When strontium niobium oxide (SrNb2O6) in P21/c is calculated with r²SCANh, the electronic contribution to the dielectric constant is 4.46, the frequency of the softest optical mode at the Brillouin-zone center is 83 1/cm and the highest phonon frequency at Γ with the non-analytical term correction is 908 1/cm.
We ran r2SCAN on the (100) surface of aluminum tin telluride (Al4SnTe4) in Pa-3 and found that its surface energy is 0.40 J/m2.
When lanthanum titanium tantalum oxide (LaTiTaO6) in P312 is calculated with r²SCANh, the ε(0) is 30.2. When LaTiTaO6 (phase not stated) is measured, the static permittivity is 24.4 (ceramic, microwave frequency).
When Mn5GeO12 in Cmmm is calculated with r2SCAN, the E_form is -1.97 eV atom⁻¹.